Computed values

| Compound | Space group | System | Functional | Unit-cell parameter a [Å] | b lattice parameter [Å] | Length of lattice vector c [Å] | Average of the 11 shortest interatomic distances from the doping site [Å] | ΔV_atom/V_atom [%] |
|---|---|---|---|---|---|---|---|---|
| Pt2NiCuAl6 | Cm | manganese-on-platinum substitution (Mn_Pt) (next to 8 Al, 2 Cu and 1 Pt), 1 in 6 | r2SCAN | 12.33 | 4.136 | 7.185 | 2.566 | -1.036 |